1. ordered Hf0.5Ti0.5SiO4(010) slab (space group #71), 9.4 Å film: LDA (remark: doubtful: it includes the strain energy of another functional's geometry) E_surf 1.3 J m-2
2. MgNiSn2 (space group Cmmm), (100) surface, 6.9 Å film: GAM (remark: doubtful: it includes the strain energy of another functional's geometry) E_surf 0.6 J m-2
3. SnBa2Te3(001) slab (space group #15), 9.0 Å film: WC (remark: doubtful: it includes the strain energy of another functional's geometry) E_surf 0.4 J m-2
4. LaBa3O4(010) slab (space group #12), 5.7 Å film: vdW-DF-cx (remark: doubtful: it includes the strain energy of another functional's geometry) E_surf 1.3 J m-2
5. HfPo (space group P63/mmc), (10-10) surface, 6.4 Å film: GGA-PBEsol E_surf 0.2 J m-2
6. ordered MgSe0.5Te0.5(11-20) slab (space group #166), 8.0 Å film: LDA E_surf 0.7 J m-2
7. GaLa4Sb(100) slab (space group #15), 8.2 Å film: GGA-PBEsol E_surf 1.0 J m-2
8. AuVNb2(110) slab (space group #123), 6.8 Å film: CHGNet 0.3.0 (machine-learned potential) E_surf 1.4 J m-2